crystal & space group & system & theory & remark & result \\
\hline
elemental silicon-I & - & In$_{\mathrm{Si}}$-F$_{\mathrm{i}}$ pair, in the q = 0 charge state & DFT-r2SCAN & such values missed their lab check; one k-point can split like atoms by about 0.3 eV; the frozen core may make Si's shifts 10 to 20% too large & Si 2p BE shift vs. defect-free bulk in the initial-state approximation (single atom 3.8 Å from the defect centre, higher-valued of 2 environments at this distance) 0.05 eV; Si 2p binding energy shift relative to defect-free bulk in the initial-state approximation (single atom 4.1 Å from the defect centre) -0.08 eV; initial-state ΔE$_{B}$(Si 2p) w.r.t. perfect crystal (avg. of 2 atoms at r = 4.2 Å from defect center, lower-valued of 2 site types at this r) -0.01 eV; initial-state Si 2p core-level binding energy shift relative to the pristine crystal, averaged over 2 atoms at 4.2 Å from the defect center (higher value of 2 inequivalent site types at that distance) 0.09 eV; Si 2p binding energy shift relative to defect-free bulk in the initial-state approximation (single atom 4.4 Å from the defect centre) 0.09 eV; Si 2p binding energy shift relative to defect-free bulk in the initial-state approximation (single atom 5.8 Å from the defect centre) 0.10 eV \\
beta-trisilicon tetranitride & - & Ge$_{\mathrm{Si}}$-O$_{\mathrm{N}}$ pair, q = -1, N site (3 × Si, 1.73 Å) & DFT-r2SCAN & such values missed their lab check; the frozen core may make Si's shifts 10 to 20% too large & Si 2p binding energy shift relative to defect-free bulk in the initial-state approximation (single atom 2.8 Å from the defect centre) -0.73 eV; Si 2p binding energy shift relative to defect-free bulk in the initial-state approximation (single atom 2.9 Å from the defect centre) -0.22 eV; initial-state ΔE$_{B}$(Si 2p) w.r.t. perfect crystal (avg. of 2 atoms at r = 3.0 Å from defect center, lower-valued of 2 site types at this r) -0.79 eV; Si 2p BE shift vs. defect-free bulk in the initial-state approximation (single atom 3.0 Å from the defect centre, higher-valued of 2 environments at this distance) -0.22 eV; ΔE$_{B}$(Si 2p) relative to the perfect crystal (initial state, mean of 2 atoms 3.3 Å from the defect centre) -0.79 eV \\
zinc blende GeSi & - & Ge$_{\mathrm{i}}$ center, ordered alloy, charge state 0 & DFT-r2SCAN & such values missed their lab check; metastable, as the same atoms form a lower defect; one k-point can split like atoms by about 0.3 eV; the frozen core may make Si's shifts 10 to 20% too large & Si 2p binding energy shift relative to defect-free bulk in the initial-state approximation (single atom 1.3 Å from the defect centre) -0.06 eV; initial-state ΔE$_{B}$(Si 2p) w.r.t. perfect crystal (avg. of 2 atoms at r = 3.6 Å from defect center, lower-valued of 2 site types at this r) 0.16 eV; initial-state Si 2p core-level binding energy shift relative to the pristine crystal, averaged over 2 atoms at 3.6 Å from the defect center (higher value of 2 inequivalent site types at that distance) 0.21 eV; ΔE$_{B}$(Si 2p) relative to the perfect crystal (initial state, mean of 2 atoms 4.1 Å from the defect centre) -0.08 eV \\
quartz (silicon(IV) oxide) & P3$_{2}$21 & Al$_{\mathrm{Si}}$-Ge$_{\mathrm{Si}}$ pair, in the q = -1 charge state & DFT-r2SCAN & such values missed their lab check & Si 2p binding energy shift relative to defect-free bulk in the initial-state approximation (single atom 3.9 Å from the defect centre) -0.71 eV; Si 2p binding energy shift relative to defect-free bulk in the initial-state approximation (single atom 4.1 Å from the defect centre) -1.32 eV; Si 2p binding energy shift relative to defect-free bulk in the initial-state approximation (single atom 4.5 Å from the defect centre) -0.69 eV \\
sinoite (disilicon dinitride oxide) & - & O$_{\mathrm{N}}$ center, in the q = +1 charge state & DFT-r2SCAN & such values missed their lab check; the frozen core may make Si's shifts 10 to 20% too large & ΔE$_{B}$(Si 2p) relative to the perfect crystal (initial state, mean of 3 atoms 1.8 Å from the defect centre) 1.52 eV; ΔE$_{B}$(Si 2p) relative to the perfect crystal (initial state, mean of 2 atoms 3.2 Å from the defect centre) 0.70 eV; Si 2p binding energy shift relative to defect-free bulk in the initial-state approximation (single atom 3.5 Å from the defect centre) 0.69 eV \\
4H-SiC & P63mc & B on C's site next to F on C's site, 4H polytype, charge 0, on the C site with 4 Si at 1.89 Å & DFT-r2SCAN & such values missed their lab check; the frozen core may make Si's shifts 10 to 20% too large & Si 2p binding energy shift relative to defect-free bulk in the initial-state approximation (single atom 4.2 Å from the defect centre) 0.20 eV \\